First-principles data

PdCuAl3 [P3m1] was studied in DFT (r2SCAN), where its spectral reflectance R(λ) at 450 nm equals 51 %, its spectral reflectance R(λ) at 550 nm equals 52 %, its spectral reflectance R(λ) at 633 nm equals 48 % and its spectral reflectance R(λ) at 650 nm equals 47 %.
Within DFT (r2SCAN), AlPdTm [Pnma] is found to have a spectral reflectance R(λ) at 450 nm of 57 %, a spectral reflectance R(λ) at 550 nm of 59 %, a spectral reflectance R(λ) at 633 nm of 59 % and a spectral reflectance R(λ) at 650 nm of 60 %.
Within DFT (r2SCAN), MgZr2Ir3 [P4/mmm] is found to have a spectral reflectance R(λ) at 450 nm of 48 %, a spectral reflectance R(λ) at 550 nm of 51 %, a spectral reflectance R(λ) at 633 nm of 57 % and a spectral reflectance R(λ) at 650 nm of 57 %.
Within DFT (r2SCAN), Ca4MgGa [C2/c] is found to have a spectral reflectance R(λ) at 450 nm of 55 %, a spectral reflectance R(λ) at 550 nm of 67 %, a spectral reflectance R(λ) at 633 nm of 70 % and a spectral reflectance R(λ) at 650 nm of 70 %.